Relaxed structures from a DFT study of F at the Σ7 (321)[-111] symmetric tilt grain boundary in fcc Cu

They can include metastable forms and reference structures, such as a clean host or a free molecule. Learned potentials proposed many of the starting structures, and made any amorphous part.

A slab (Cu199F), relaxed in r2SCAN with the first 32 atoms held:
200
Lattice="8.2576 -3.8621 0 8.2576 7.7243 0 0 0 36.37" pbc="T T F"
Cu 4.974 -0.899 16.291
Cu 11.168 -0.899 16.291
Cu 9.103 2.963 16.291
Cu 15.297 2.963 16.291
Cu 6.921 -2.365 17.173
Cu 4.856 1.497 17.173
Cu 11.05 1.497 17.173
Cu 8.985 5.359 17.173
Cu 0.884 0.216 17.443
Cu 7.078 0.216 17.443
Cu 5.014 4.078 17.443
Cu 11.207 4.078 17.443
Cu 2.869 -1.207 17.562
Cu 9.063 -1.207 17.562
Cu 6.998 2.655 17.562
Cu 13.192 2.655 17.562
Cu 5.237 -0.889 18.631
Cu 11.431 -0.889 18.631
Cu 9.366 2.973 18.631
Cu 15.559 2.973 18.631
Cu 3.312 0.571 19.028
Cu 9.506 0.571 19.028
Cu 7.441 4.433 19.028
Cu 13.635 4.433 19.028
Cu 9.502 -2.153 19.629
Cu 7.438 1.709 19.629
Cu 13.631 1.709 19.629
Cu 11.566 5.571 19.629
Cu 7.442 -0.772 19.793
Cu 5.377 3.09 19.793
Cu 11.571 3.09 19.793
Cu 9.506 6.952 19.793
Cu 9.111 -2.829 6.505
Cu 7.047 1.033 6.503
Cu 13.24 1.032 6.503
Cu 11.176 4.895 6.505
Cu 2.885 -0.362 6.898
Cu 9.078 -0.362 6.896
Cu 7.014 3.5 6.895
Cu 13.207 3.499 6.897
Cu 4.95 -1.734 7.307
Cu 2.886 2.129 7.306
Cu 9.079 2.128 7.306
Cu 7.014 5.99 7.306
Cu 7.003 -3.128 7.75
Cu 4.939 0.735 7.75
Cu 11.132 0.735 7.75
Cu 9.067 4.596 7.75
Cu 6.99 -0.679 8.217
Cu 4.925 3.183 8.218
Cu 11.118 3.183 8.218
Cu 9.054 7.045 8.218
Cu 9.06 -2.02 8.759
Cu 6.996 1.841 8.758
Cu 13.189 1.841 8.759
Cu 11.124 5.703 8.76
Cu 2.885 0.47 9.222
Cu 9.079 0.47 9.222
Cu 7.014 4.332 9.222
Cu 13.207 4.332 9.223
Cu 4.955 -0.91 9.692
Cu 11.149 -0.909 9.692
Cu 9.084 2.952 9.692
Cu 15.277 2.953 9.692
Cu 7.016 -2.293 10.168
Cu 4.952 1.568 10.169
Cu 11.145 1.569 10.169
Cu 9.081 5.431 10.169
Cu 0.827 0.175 10.64
Cu 7.021 0.175 10.639
Cu 4.957 4.037 10.64
Cu 11.149 4.037 10.64
Cu 2.895 -1.201 11.127
Cu 9.089 -1.201 11.127
Cu 7.024 2.661 11.127
Cu 13.218 2.661 11.127
Cu 2.896 1.286 11.595
Cu 9.089 1.285 11.595
Cu 7.024 5.148 11.594
Cu 13.218 5.148 11.595
Cu 4.959 -0.087 12.078
Cu 11.153 -0.087 12.079
Cu 9.088 3.775 12.078
Cu 15.281 3.775 12.078
Cu 7.031 -1.472 12.571
Cu 4.967 2.39 12.571
Cu 11.16 2.39 12.571
Cu 9.096 6.253 12.571
Cu 9.09 -2.871 13.032
Cu 7.026 0.991 13.031
Cu 13.219 0.992 13.031
Cu 11.155 4.854 13.031
Cu 2.896 -0.367 13.522
Cu 9.089 -0.367 13.521
Cu 7.025 3.495 13.52
Cu 13.218 3.495 13.522
Cu 4.97 -1.739 13.962
Cu 2.906 2.123 13.962
Cu 9.1 2.123 13.961
Cu 7.035 5.986 13.961
Cu 7.026 -3.114 14.48
Cu 4.962 0.748 14.48
Cu 11.155 0.748 14.481
Cu 9.091 4.61 14.48
Cu 7.051 -0.68 15.018
Cu 4.987 3.183 15.019
Cu 11.181 3.183 15.019
Cu 9.116 7.044 15.019
Cu 9.081 -2.073 15.369
Cu 7.017 1.789 15.369
Cu 13.21 1.789 15.369
Cu 11.146 5.651 15.369
Cu 2.907 0.52 15.898
Cu 9.1 0.52 15.897
Cu 7.036 4.382 15.896
Cu 13.23 4.382 15.897
Cu 7.442 -3.173 20.478
Cu 5.379 0.687 20.48
Cu 11.572 0.688 20.478
Cu 9.509 4.549 20.477
Cu 5.394 -1.771 20.981
Cu 3.331 2.09 20.982
Cu 9.526 2.09 20.983
Cu 7.461 5.953 20.977
Cu 3.295 -0.409 21.387
Cu 9.489 -0.41 21.392
Cu 7.426 3.452 21.388
Cu 13.616 3.452 21.388
Cu 1.246 0.931 21.918
Cu 7.442 0.928 21.919
Cu 5.375 4.79 21.915
Cu 11.567 4.79 21.927
Cu 7.447 -1.517 22.35
Cu 5.385 2.342 22.347
Cu 9.513 6.204 22.347
Cu 11.577 2.342 22.353
Cu 5.365 -0.137 22.871
Cu 11.559 -0.137 22.869
Cu 9.495 3.725 22.869
Cu 15.685 3.725 22.865
Cu 3.308 1.238 23.34
Cu 9.504 1.238 23.343
Cu 7.438 5.098 23.329
Cu 13.627 5.095 23.335
Cu 3.301 -1.244 23.796
Cu 9.496 -1.243 23.8
Cu 7.434 2.615 23.796
Cu 13.623 2.612 23.791
Cu 1.239 0.124 24.287
Cu 7.435 0.13 24.297
Cu 5.367 3.988 24.285
Cu 11.559 3.978 24.312
Cu 7.432 -2.346 24.761
Cu 5.369 1.517 24.764
Cu 11.56 1.514 24.778
Cu 9.496 5.377 24.765
Cu 5.364 -0.976 25.244
Cu 7.425 6.75 25.24
Cu 3.3 2.896 25.254
Cu 9.496 2.889 25.254
Cu 3.298 0.413 25.733
Cu 9.498 0.411 25.736
Cu 7.425 4.265 25.715
Cu 13.615 4.256 25.721
Cu 9.493 -2.073 26.188
Cu 7.432 1.797 26.2
Cu 13.607 1.787 26.187
Cu 11.548 5.649 26.183
Cu 7.432 -0.689 26.675
Cu 5.357 3.172 26.669
Cu 11.544 3.153 26.736
Cu 9.491 7.04 26.674
Cu 7.424 -3.17 27.128
Cu 5.355 0.687 27.131
Cu 9.481 4.555 27.139
Cu 11.534 0.697 27.189
Cu 5.337 -1.812 27.6
Cu 3.274 2.089 27.641
Cu 7.4 5.931 27.599
Cu 9.467 2.049 27.673
Cu 3.272 -0.463 28.126
Cu 9.462 -0.423 28.135
Cu 7.397 3.404 28.138
Cu 13.59 3.398 28.144
Cu 1.225 0.981 28.609
Cu 7.417 0.953 28.584
Cu 5.354 4.797 28.565
Cu 11.536 4.829 28.609
Cu 7.422 -1.519 29.034
Cu 5.368 2.322 29.046
Cu 11.529 2.395 29.13
Cu 9.486 6.248 29.063
Cu 9.454 3.792 29.433
Cu 5.373 -0.16 29.454
Cu 11.56 -0.219 29.535
Cu 15.68 3.737 29.458
Cu 3.344 1.188 29.867
Cu 7.428 5.143 29.851
Cu 13.648 5.11 29.862
F 11.3 1.273 30.71

A slab (Cu199F), relaxed in r2SCAN with the first 32 atoms held:
200
Lattice="8.2576 -3.8621 0 8.2576 7.7243 0 0 0 36.37" pbc="T T F"
Cu 4.974 -0.899 16.291
Cu 11.168 -0.899 16.291
Cu 9.103 2.963 16.291
Cu 15.297 2.963 16.291
Cu 6.921 -2.365 17.173
Cu 4.856 1.497 17.173
Cu 11.05 1.497 17.173
Cu 8.985 5.359 17.173
Cu 0.884 0.216 17.443
Cu 7.078 0.216 17.443
Cu 5.014 4.078 17.443
Cu 11.207 4.078 17.443
Cu 2.869 -1.207 17.562
Cu 9.063 -1.207 17.562
Cu 6.998 2.655 17.562
Cu 13.192 2.655 17.562
Cu 5.237 -0.889 18.631
Cu 11.431 -0.889 18.631
Cu 9.366 2.973 18.631
Cu 15.559 2.973 18.631
Cu 3.312 0.571 19.028
Cu 9.506 0.571 19.028
Cu 7.441 4.433 19.028
Cu 13.635 4.433 19.028
Cu 9.502 -2.153 19.629
Cu 7.438 1.709 19.629
Cu 13.631 1.709 19.629
Cu 11.566 5.571 19.629
Cu 7.442 -0.772 19.793
Cu 5.377 3.09 19.793
Cu 11.571 3.09 19.793
Cu 9.506 6.952 19.793
Cu 9.115 -2.841 6.507
Cu 7.051 1.021 6.505
Cu 13.245 1.02 6.505
Cu 11.18 4.882 6.506
Cu 2.89 -0.375 6.899
Cu 9.083 -0.374 6.898
Cu 7.018 3.487 6.897
Cu 13.211 3.487 6.898
Cu 4.954 -1.747 7.308
Cu 2.89 2.116 7.308
Cu 9.083 2.116 7.308
Cu 7.018 5.978 7.308
Cu 7.007 -3.14 7.752
Cu 4.943 0.722 7.752
Cu 11.136 0.723 7.752
Cu 9.071 4.584 7.752
Cu 6.994 -0.691 8.219
Cu 4.93 3.171 8.219
Cu 11.123 3.171 8.22
Cu 9.058 7.033 8.22
Cu 9.065 -2.032 8.761
Cu 7 1.83 8.76
Cu 13.193 1.829 8.76
Cu 11.129 5.691 8.761
Cu 2.889 0.459 9.224
Cu 9.083 0.459 9.224
Cu 7.018 4.321 9.223
Cu 13.211 4.321 9.224
Cu 4.959 -0.921 9.693
Cu 11.153 -0.92 9.693
Cu 9.088 2.942 9.694
Cu 15.281 2.942 9.693
Cu 7.02 -2.304 10.17
Cu 4.956 1.558 10.17
Cu 11.149 1.558 10.17
Cu 9.085 5.42 10.17
Cu 0.831 0.165 10.641
Cu 7.025 0.165 10.64
Cu 4.96 4.027 10.641
Cu 11.153 4.027 10.641
Cu 2.899 -1.21 11.128
Cu 9.092 -1.21 11.128
Cu 7.028 2.652 11.128
Cu 13.221 2.652 11.128
Cu 2.899 1.277 11.596
Cu 9.092 1.277 11.596
Cu 7.028 5.139 11.596
Cu 13.221 5.139 11.596
Cu 4.962 -0.095 12.079
Cu 11.156 -0.095 12.079
Cu 9.091 3.767 12.079
Cu 15.284 3.767 12.078
Cu 7.034 -1.479 12.571
Cu 4.97 2.383 12.572
Cu 11.163 2.383 12.572
Cu 9.099 6.245 12.572
Cu 9.093 -2.877 13.033
Cu 7.028 0.985 13.032
Cu 13.222 0.985 13.032
Cu 11.157 4.847 13.032
Cu 2.898 -0.373 13.522
Cu 9.092 -0.374 13.522
Cu 7.027 3.489 13.521
Cu 13.22 3.489 13.522
Cu 4.972 -1.744 13.962
Cu 2.908 2.118 13.962
Cu 9.102 2.118 13.962
Cu 7.037 5.981 13.962
Cu 7.028 -3.118 14.48
Cu 4.963 0.744 14.48
Cu 11.157 0.743 14.48
Cu 9.093 4.606 14.48
Cu 7.053 -0.683 15.019
Cu 4.989 3.179 15.02
Cu 11.182 3.179 15.02
Cu 9.117 7.041 15.019
Cu 9.082 -2.076 15.37
Cu 7.018 1.786 15.37
Cu 13.211 1.786 15.37
Cu 11.147 5.647 15.37
Cu 2.908 0.518 15.897
Cu 9.101 0.519 15.897
Cu 7.037 4.381 15.896
Cu 13.23 4.38 15.896
Cu 7.444 -3.175 20.479
Cu 5.381 0.686 20.481
Cu 11.573 0.686 20.477
Cu 9.51 4.547 20.478
Cu 5.397 -1.774 20.979
Cu 3.333 2.088 20.98
Cu 9.527 2.087 20.982
Cu 7.463 5.951 20.977
Cu 3.297 -0.412 21.388
Cu 9.491 -0.412 21.391
Cu 7.428 3.449 21.389
Cu 13.62 3.45 21.386
Cu 1.249 0.925 21.915
Cu 7.444 0.927 21.92
Cu 5.378 4.786 21.913
Cu 11.57 4.785 21.922
Cu 7.451 -1.521 22.348
Cu 5.388 2.339 22.347
Cu 11.581 2.338 22.35
Cu 9.516 6.199 22.349
Cu 5.369 -0.144 22.869
Cu 11.562 -0.142 22.865
Cu 9.499 3.72 22.87
Cu 15.69 3.72 22.866
Cu 3.313 1.233 23.339
Cu 9.509 1.233 23.342
Cu 7.443 5.093 23.329
Cu 13.632 5.091 23.333
Cu 3.305 -1.255 23.794
Cu 9.502 -1.25 23.796
Cu 7.439 2.61 23.8
Cu 13.628 2.608 23.788
Cu 1.244 0.118 24.284
Cu 7.441 0.122 24.297
Cu 5.373 3.982 24.283
Cu 11.565 3.973 24.303
Cu 7.437 -2.352 24.758
Cu 5.378 1.509 24.76
Cu 11.568 1.508 24.772
Cu 9.498 5.365 24.775
Cu 5.37 -0.984 25.246
Cu 7.433 6.743 25.24
Cu 3.31 2.892 25.251
Cu 9.504 2.886 25.258
Cu 3.305 0.395 25.72
Cu 9.505 0.402 25.731
Cu 13.621 4.247 25.719
Cu 7.435 4.26 25.716
Cu 9.495 -2.078 26.182
Cu 7.441 1.79 26.201
Cu 13.621 1.778 26.182
Cu 11.549 5.635 26.184
Cu 7.441 -0.697 26.676
Cu 5.374 3.168 26.668
Cu 11.553 3.15 26.72
Cu 9.497 7.031 26.667
Cu 7.43 -3.178 27.127
Cu 5.363 0.683 27.13
Cu 11.543 0.703 27.174
Cu 9.483 4.53 27.184
Cu 5.345 -1.819 27.599
Cu 3.28 2.05 27.602
Cu 7.403 5.925 27.595
Cu 9.474 2.04 27.662
Cu 3.276 -0.465 28.128
Cu 9.481 -0.426 28.145
Cu 7.416 3.412 28.142
Cu 13.591 3.387 28.147
Cu 7.427 0.949 28.577
Cu 1.23 0.969 28.606
Cu 5.345 4.801 28.594
Cu 11.551 4.83 28.582
Cu 7.434 -1.519 29.032
Cu 9.481 6.226 29.046
Cu 5.391 2.323 29.051
Cu 11.558 2.292 29.13
Cu 11.595 -0.215 29.438
Cu 5.379 -0.157 29.45
Cu 15.685 3.736 29.455
Cu 9.457 3.756 29.537
Cu 7.426 5.147 29.845
Cu 3.351 1.211 29.858
Cu 13.66 5.115 29.856
F 10.531 2.717 30.747

A slab (Cu199F), relaxed in r2SCAN with the first 32 atoms held:
200
Lattice="8.2576 -3.8621 0 8.2576 7.7243 0 0 0 36.37" pbc="T T F"
Cu 4.974 -0.899 16.291
Cu 11.168 -0.899 16.291
Cu 9.103 2.963 16.291
Cu 15.297 2.963 16.291
Cu 6.921 -2.365 17.173
Cu 4.856 1.497 17.173
Cu 11.05 1.497 17.173
Cu 8.985 5.359 17.173
Cu 0.884 0.216 17.443
Cu 7.078 0.216 17.443
Cu 5.014 4.078 17.443
Cu 11.207 4.078 17.443
Cu 2.869 -1.207 17.562
Cu 9.063 -1.207 17.562
Cu 6.998 2.655 17.562
Cu 13.192 2.655 17.562
Cu 5.237 -0.889 18.631
Cu 11.431 -0.889 18.631
Cu 9.366 2.973 18.631
Cu 15.559 2.973 18.631
Cu 3.312 0.571 19.028
Cu 9.506 0.571 19.028
Cu 7.441 4.433 19.028
Cu 13.635 4.433 19.028
Cu 9.502 -2.153 19.629
Cu 7.438 1.709 19.629
Cu 13.631 1.709 19.629
Cu 11.566 5.571 19.629
Cu 7.442 -0.772 19.793
Cu 5.377 3.09 19.793
Cu 11.571 3.09 19.793
Cu 9.506 6.952 19.793
F 8.094 0.112 5.169
Cu 7.008 1.054 6.435
Cu 9.119 -2.905 6.492
Cu 13.227 1.039 6.504
Cu 11.179 4.882 6.511
Cu 9.094 -0.406 6.781
Cu 2.899 -0.382 6.913
Cu 6.998 3.513 6.912
Cu 13.213 3.5 6.904
Cu 4.953 -1.744 7.327
Cu 2.875 2.109 7.316
Cu 9.074 2.15 7.342
Cu 7.014 5.992 7.313
Cu 7.008 -3.128 7.766
Cu 4.942 0.738 7.757
Cu 11.12 0.715 7.757
Cu 9.066 4.598 7.76
Cu 6.988 -0.666 8.239
Cu 4.919 3.177 8.216
Cu 11.123 3.172 8.225
Cu 9.056 7.037 8.236
Cu 9.061 -2.009 8.725
Cu 6.986 1.829 8.73
Cu 13.186 1.83 8.76
Cu 11.125 5.69 8.771
Cu 9.074 0.449 9.176
Cu 2.888 0.462 9.23
Cu 7.013 4.329 9.232
Cu 13.208 4.321 9.232
Cu 4.955 -0.915 9.699
Cu 11.149 -0.919 9.694
Cu 9.077 2.941 9.699
Cu 15.274 2.945 9.701
Cu 7.021 -2.295 10.169
Cu 4.95 1.566 10.177
Cu 11.139 1.559 10.173
Cu 9.079 5.426 10.178
Cu 0.827 0.179 10.635
Cu 7.024 0.178 10.641
Cu 4.954 4.028 10.639
Cu 11.147 4.028 10.646
Cu 2.894 -1.206 11.134
Cu 9.089 -1.203 11.118
Cu 7.02 2.654 11.122
Cu 13.213 2.653 11.13
Cu 2.891 1.282 11.598
Cu 9.087 1.274 11.583
Cu 7.021 5.141 11.601
Cu 13.217 5.142 11.598
Cu 4.959 -0.09 12.08
Cu 11.15 -0.093 12.078
Cu 9.084 3.768 12.079
Cu 15.28 3.771 12.078
Cu 7.031 -1.474 12.568
Cu 4.966 2.387 12.578
Cu 11.157 2.385 12.575
Cu 9.093 6.251 12.572
Cu 9.087 -2.873 13.032
Cu 7.026 0.988 13.033
Cu 13.217 0.986 13.032
Cu 11.152 4.848 13.034
Cu 2.894 -0.37 13.523
Cu 9.089 -0.371 13.52
Cu 7.024 3.49 13.522
Cu 13.215 3.49 13.522
Cu 4.97 -1.741 13.962
Cu 2.905 2.12 13.963
Cu 9.098 2.119 13.958
Cu 7.033 5.983 13.963
Cu 7.024 -3.116 14.479
Cu 4.961 0.746 14.482
Cu 11.154 0.745 14.48
Cu 9.089 4.608 14.48
Cu 7.052 -0.682 15.018
Cu 4.988 3.181 15.024
Cu 11.18 3.179 15.023
Cu 9.115 7.043 15.02
Cu 9.081 -2.075 15.369
Cu 7.017 1.786 15.371
Cu 13.209 1.786 15.37
Cu 11.145 5.649 15.37
Cu 2.906 0.519 15.898
Cu 9.1 0.519 15.897
Cu 7.036 4.381 15.896
Cu 13.228 4.381 15.896
Cu 7.444 -3.174 20.477
Cu 5.38 0.687 20.479
Cu 11.572 0.688 20.477
Cu 9.508 4.549 20.479
Cu 5.395 -1.773 20.981
Cu 3.332 2.089 20.98
Cu 9.525 2.089 20.981
Cu 7.461 5.952 20.979
Cu 3.296 -0.41 21.39
Cu 9.489 -0.411 21.39
Cu 7.425 3.451 21.389
Cu 13.617 3.452 21.388
Cu 1.248 0.928 21.917
Cu 7.441 0.928 21.919
Cu 5.375 4.79 21.914
Cu 11.568 4.79 21.919
Cu 7.449 -1.518 22.348
Cu 5.385 2.341 22.348
Cu 9.513 6.205 22.348
Cu 11.577 2.341 22.351
Cu 5.367 -0.139 22.869
Cu 11.559 -0.139 22.866
Cu 9.494 3.723 22.869
Cu 15.687 3.726 22.864
Cu 3.31 1.236 23.338
Cu 9.503 1.235 23.338
Cu 7.437 5.097 23.332
Cu 13.63 5.096 23.337
Cu 3.303 -1.248 23.796
Cu 9.496 -1.246 23.795
Cu 7.433 2.614 23.797
Cu 13.625 2.614 23.789
Cu 1.241 0.125 24.29
Cu 7.436 0.127 24.297
Cu 5.369 3.987 24.284
Cu 11.56 3.985 24.292
Cu 7.433 -2.346 24.763
Cu 5.372 1.514 24.764
Cu 11.561 1.512 24.766
Cu 9.496 5.374 24.765
Cu 5.367 -0.974 25.248
Cu 3.302 2.891 25.247
Cu 7.428 6.75 25.239
Cu 9.493 2.882 25.255
Cu 3.3 0.4 25.724
Cu 9.495 0.404 25.732
Cu 7.427 4.263 25.718
Cu 13.618 4.258 25.723
Cu 9.488 -2.071 26.191
Cu 7.433 1.793 26.203
Cu 13.613 1.788 26.187
Cu 11.549 5.649 26.191
Cu 7.434 -0.687 26.682
Cu 5.363 3.176 26.672
Cu 11.547 3.172 26.677
Cu 9.491 7.037 26.675
Cu 7.422 -3.171 27.132
Cu 5.356 0.694 27.139
Cu 11.538 0.696 27.149
Cu 9.483 4.548 27.139
Cu 5.334 -1.806 27.604
Cu 3.27 2.059 27.604
Cu 7.4 5.927 27.599
Cu 9.47 2.031 27.681
Cu 3.269 -0.459 28.141
Cu 7.402 3.405 28.137
Cu 13.59 3.405 28.144
Cu 9.47 -0.423 28.161
Cu 1.218 0.972 28.612
Cu 7.416 0.954 28.593
Cu 5.348 4.82 28.608
Cu 11.54 4.815 28.616
Cu 7.419 -1.519 29.038
Cu 11.532 2.334 29.025
Cu 5.377 2.34 29.061
Cu 9.486 6.227 29.059
Cu 11.584 -0.159 29.427
Cu 9.484 3.753 29.436
Cu 5.364 -0.146 29.46
Cu 15.678 3.725 29.461
Cu 3.336 1.245 29.857
Cu 7.449 5.121 29.853
Cu 13.65 5.116 29.862

A slab (Cu200), relaxed in r2SCAN with the first 32 atoms held:
200
Lattice="8.2576 -3.8621 0 8.2576 7.7243 0 0 0 36.37" pbc="T T F"
Cu 4.974 -0.899 16.291
Cu 11.168 -0.899 16.291
Cu 9.103 2.963 16.291
Cu 15.297 2.963 16.291
Cu 6.921 -2.365 17.173
Cu 4.856 1.497 17.173
Cu 11.05 1.497 17.173
Cu 8.985 5.359 17.173
Cu 0.884 0.216 17.443
Cu 7.078 0.216 17.443
Cu 5.014 4.078 17.443
Cu 11.207 4.078 17.443
Cu 2.869 -1.207 17.562
Cu 9.063 -1.207 17.562
Cu 6.998 2.655 17.562
Cu 13.192 2.655 17.562
Cu 5.237 -0.889 18.631
Cu 11.431 -0.889 18.631
Cu 9.366 2.973 18.631
Cu 15.559 2.973 18.631
Cu 3.312 0.571 19.028
Cu 9.506 0.571 19.028
Cu 7.441 4.433 19.028
Cu 13.635 4.433 19.028
Cu 9.502 -2.153 19.629
Cu 7.438 1.709 19.629
Cu 13.631 1.709 19.629
Cu 11.566 5.571 19.629
Cu 7.442 -0.772 19.793
Cu 5.377 3.09 19.793
Cu 11.571 3.09 19.793
Cu 9.506 6.952 19.793
Cu 11.187 2.402 6.047
Cu 9.108 -2.841 6.501
Cu 7.041 1.024 6.497
Cu 13.216 1.032 6.472
Cu 11.186 4.855 6.483
Cu 2.882 -0.388 6.895
Cu 9.081 -0.368 6.88
Cu 6.999 3.493 6.894
Cu 13.224 3.496 6.864
Cu 4.952 -1.744 7.31
Cu 2.887 2.102 7.306
Cu 9.074 2.12 7.285
Cu 7.01 5.977 7.307
Cu 9.065 4.591 7.736
Cu 7.002 -3.139 7.751
Cu 4.938 0.72 7.75
Cu 11.127 0.692 7.764
Cu 6.997 -0.687 8.215
Cu 4.929 3.172 8.215
Cu 9.056 7.035 8.217
Cu 11.112 3.206 8.298
Cu 9.062 -2.027 8.754
Cu 6.998 1.829 8.756
Cu 13.201 1.828 8.769
Cu 11.129 5.703 8.76
Cu 2.888 0.46 9.222
Cu 9.075 0.459 9.228
Cu 7.015 4.319 9.215
Cu 13.216 4.323 9.223
Cu 4.959 -0.919 9.693
Cu 11.149 -0.922 9.693
Cu 9.072 2.939 9.703
Cu 15.28 2.944 9.689
Cu 7.02 -2.3 10.169
Cu 4.953 1.557 10.171
Cu 11.144 1.555 10.178
Cu 9.083 5.418 10.163
Cu 0.829 0.166 10.637
Cu 7.021 0.166 10.641
Cu 4.956 4.025 10.64
Cu 11.151 4.034 10.651
Cu 2.897 -1.206 11.132
Cu 9.089 -1.211 11.129
Cu 7.021 2.653 11.128
Cu 13.219 2.656 11.134
Cu 2.895 1.278 11.597
Cu 9.087 1.276 11.603
Cu 7.024 5.14 11.589
Cu 13.221 5.143 11.598
Cu 4.96 -0.094 12.081
Cu 11.153 -0.095 12.081
Cu 9.087 3.769 12.083
Cu 15.282 3.769 12.075
Cu 7.032 -1.477 12.573
Cu 4.966 2.383 12.573
Cu 11.16 2.384 12.574
Cu 9.096 6.246 12.568
Cu 9.09 -2.878 13.032
Cu 7.025 0.986 13.033
Cu 13.219 0.986 13.031
Cu 11.155 4.849 13.034
Cu 2.896 -0.372 13.525
Cu 9.089 -0.374 13.524
Cu 7.024 3.49 13.521
Cu 13.219 3.491 13.526
Cu 4.971 -1.743 13.964
Cu 2.905 2.118 13.962
Cu 9.098 2.119 13.964
Cu 7.035 5.981 13.959
Cu 7.026 -3.119 14.479
Cu 4.961 0.744 14.481
Cu 11.155 0.744 14.482
Cu 9.09 4.607 14.481
Cu 7.052 -0.683 15.02
Cu 4.987 3.179 15.02
Cu 11.181 3.179 15.02
Cu 9.116 7.041 15.018
Cu 9.081 -2.077 15.37
Cu 7.016 1.786 15.371
Cu 13.211 1.786 15.369
Cu 11.145 5.648 15.371
Cu 2.907 0.519 15.899
Cu 9.1 0.519 15.899
Cu 7.036 4.381 15.897
Cu 13.23 4.382 15.9
Cu 7.444 -3.174 20.478
Cu 5.381 0.686 20.479
Cu 11.573 0.687 20.476
Cu 9.509 4.548 20.478
Cu 5.397 -1.774 20.981
Cu 3.333 2.088 20.98
Cu 9.526 2.088 20.98
Cu 7.462 5.951 20.98
Cu 3.298 -0.411 21.389
Cu 9.491 -0.412 21.39
Cu 7.426 3.45 21.389
Cu 13.619 3.451 21.387
Cu 1.249 0.927 21.916
Cu 7.443 0.927 21.919
Cu 5.377 4.788 21.913
Cu 11.57 4.788 21.918
Cu 7.451 -1.52 22.348
Cu 5.387 2.34 22.347
Cu 11.579 2.339 22.349
Cu 9.515 6.203 22.347
Cu 5.37 -0.141 22.868
Cu 11.562 -0.141 22.865
Cu 9.496 3.72 22.868
Cu 15.69 3.724 22.865
Cu 3.312 1.233 23.337
Cu 9.506 1.232 23.338
Cu 7.44 5.095 23.332
Cu 13.633 5.094 23.336
Cu 3.306 -1.251 23.794
Cu 9.499 -1.249 23.794
Cu 7.436 2.611 23.797
Cu 13.628 2.611 23.788
Cu 1.244 0.122 24.288
Cu 7.439 0.125 24.297
Cu 5.372 3.985 24.283
Cu 11.563 3.982 24.29
Cu 7.436 -2.349 24.762
Cu 5.376 1.511 24.763
Cu 11.565 1.509 24.765
Cu 9.499 5.371 24.764
Cu 5.371 -0.978 25.247
Cu 3.306 2.888 25.245
Cu 7.432 6.747 25.239
Cu 9.497 2.879 25.254
Cu 3.304 0.397 25.723
Cu 9.499 0.401 25.731
Cu 7.431 4.26 25.718
Cu 13.622 4.254 25.722
Cu 9.492 -2.074 26.189
Cu 7.438 1.79 26.202
Cu 13.618 1.784 26.186
Cu 11.553 5.646 26.189
Cu 7.439 -0.691 26.681
Cu 5.368 3.172 26.67
Cu 11.552 3.168 26.675
Cu 9.496 7.033 26.674
Cu 7.426 -3.175 27.131
Cu 5.36 0.69 27.137
Cu 11.543 0.693 27.147
Cu 9.488 4.544 27.138
Cu 5.338 -1.81 27.603
Cu 3.275 2.055 27.602
Cu 7.405 5.923 27.599
Cu 9.475 2.028 27.68
Cu 3.274 -0.463 28.139
Cu 7.407 3.402 28.136
Cu 13.595 3.401 28.143
Cu 9.475 -0.427 28.159
Cu 1.223 0.968 28.611
Cu 7.421 0.95 28.591
Cu 5.354 4.816 28.607
Cu 11.546 4.811 28.615
Cu 7.424 -1.523 29.037
Cu 11.537 2.331 29.023
Cu 5.381 2.336 29.058
Cu 9.491 6.224 29.058
Cu 11.589 -0.163 29.425
Cu 9.489 3.75 29.434
Cu 5.369 -0.15 29.458
Cu 15.684 3.721 29.461
Cu 3.34 1.241 29.855
Cu 7.455 5.118 29.853
Cu 13.655 5.111 29.862
